Simulation summary

[DFT (r2SCAN)] CaSbAsO6 (space group P-31c, #163): quadrupole coupling size (Sb) = 77.0 MHz, highest NQR line (Sb) = 23.1 MHz, field gradient Vzz (As) = 1.26 ×10²¹ V/m², field gradient's asymmetry (As) = 0.00, quadrupole coupling size (As) = 9.44 MHz, highest NQR line (As) = 4.72 MHz
[DFT (r2SCAN)] CsBiTeO6 (space group P312): quadrupole coupling size (Bi) = 156 MHz, highest NQR line (Bi) = 26.1 MHz, field gradient Vzz (Te) = 2.62 ×10²¹ V/m², field gradient's asymmetry (Te) = 0.00, field gradient Vzz (O) = 11.2 ×10²¹ V/m², field gradient's asymmetry (O) = 0.97
[r2SCAN+U] NiNaHP2O7 (space group P-1, #2): quadrupole coupling size (Ni) = 6.50 MHz, highest NQR line (Ni) = 3.28 MHz, field gradient Vzz (H) = 1.41 ×10²¹ V/m², field gradient's asymmetry (H) = 0.25, quadrupole coupling size (H) = 0.097 MHz, highest NQR line (H) = 0.079 MHz
[DFT (r2SCAN)] AlFe2Y2 (space group P4/mbm, #127): quadrupole coupling size (Al) = 6.65 MHz, highest NQR line (Al) = 1.99 MHz
[DFT (r2SCAN)] Sc3Hf3FeAs2 (space group P-62m): quadrupole coupling size (Hf) = 683 MHz, highest NQR line (Hf) = 146 MHz, field gradient Vzz (Fe) = -1.84 ×10²¹ V/m², field gradient's asymmetry (Fe) = 0.00, field gradient Vzz (As) = -0.27 ×10²¹ V/m², field gradient's asymmetry (As) = 0.00
[DFT (r2SCAN)] NbV2Ru (space group P4/mmm): quadrupole coupling size (V) = 0.583 MHz, highest NQR line (V) = 0.122 MHz, field gradient Vzz (Ru) = 7.27 ×10²¹ V/m², field gradient's asymmetry (Ru) = 0.00, quadrupole coupling size (Ru) = 80.9 MHz, highest NQR line (Ru) = 24.3 MHz
[DFT (r2SCAN)] MnTi4Se8 (space group F-43m): quadrupole coupling size (Ti) = 11.4 MHz, highest NQR line (Ti) = 2.44 MHz
[r2SCAN+U+rVV10] MnKBr3 (space group Pnma, #62): quadrupole coupling size (Mn) = 16.8 MHz, highest NQR line (Mn) = 4.68 MHz
[DFT (r2SCAN)] UBa2Li2O6 (space group R-3m, #166): quadrupole coupling size (O) = 0.559 MHz, highest NQR line (O) = 0.161 MHz
[r2SCAN+rVV10] CsCe2CuSeS3 (space group Cmcm): quadrupole coupling size (Cu) = 10.4 MHz, highest NQR line (Cu) = 5.19 MHz, field gradient Vzz (Se) = 1.23 ×10²¹ V/m², field gradient's asymmetry (Se) = 0.88
[r2SCAN+U] MoTi2Ba3O9 (space group C2/m, #12): quadrupole coupling size (Mo) = 4.34 MHz, highest NQR line (Mo) = 1.30 MHz
[r2SCAN+U] CsCr(PO4)2 (space group C2/m): quadrupole coupling size (Cr) = 17.9 MHz, highest NQR line (Cr) = 9.54 MHz, field gradient Vzz (P) = -4.10 ×10²¹ V/m², field gradient's asymmetry (P) = 0.17
[DFT (r2SCAN)] Ga3ZnCu (space group P-1, #2): quadrupole coupling size (Zn) = 11.8 MHz, highest NQR line (Zn) = 3.45 MHz
[r2SCAN+U] Mg30NiTiO32 (space group P4/mmm): quadrupole coupling size (Ti) = 4.34 MHz, highest NQR line (Ti) = 0.930 MHz
[r2SCAN+rVV10] Na2ZnGe2Se6 (space group I4/mcm): quadrupole coupling size (Zn) = 3.44 MHz, highest NQR line (Zn) = 1.03 MHz, field gradient Vzz (Ge) = 4.29 ×10²¹ V/m², field gradient's asymmetry (Ge) = 0.65, quadrupole coupling size (Ge) = 20.3 MHz, highest NQR line (Ge) = 3.27 MHz
[r2SCAN+rVV10] LaPdBi (space group P63/mmc): quadrupole coupling size (Pd) = 165 MHz, highest NQR line (Pd) = 49.5 MHz, field gradient Vzz (Bi) = -21.3 ×10²¹ V/m², field gradient's asymmetry (Bi) = 0.00, quadrupole coupling size (Bi) = 218 MHz, highest NQR line (Bi) = 36.3 MHz